* Bi1 O4 Sb1 (Cmmm, no. 65), neutral vacant Bi site, pure-element reservoirs, 24-atom supercell: AM05 (remark: doubtful: it includes the strain energy of another functional's geometry) energy of formation 5.07 eV
* Fe1 Mn2 O6 (Cmce, no. 64), 2D form, 1 monolayer: PBE+D3(BJ) (remark: not the ground state) energy of cleavage 0.24 J m⁻²